Computed values

We ran r²SCAN on HSE06 geometries on Ge on Al's site next to Zn on Al's site in wurtzite AlN (P63mc) (charge +1, spin 1/2, about C1 symmetry, nucleus: N with 3 Al at 1.90 Å and 1 Zn at 2.22 Å, with the most spin) and found that its quadrupolar coupling constant CQ for nitrogen-14 is 4.66 MHz and its N↑ − N↓ in the atom's Voronoi cell is 0.524 electrons.
We ran r²SCAN on HSE06 geometries on a H–As defect pair (H_i–As_N) in wurtzite gallium(III) nitride (P63mc, hexagonal) (charge 0, spin 1/2, about Cs symmetry, nucleus: N with 4 Ga at 1.93 to 1.97 Å, 1.97 Å from the atom with the most spin) (remark: this charge is never the stable one) and found that its quadrupolar coupling constant CQ for nitrogen-14 is 0.35 MHz and its N↑ − N↓ in the atom's Voronoi cell is 0.066 electrons.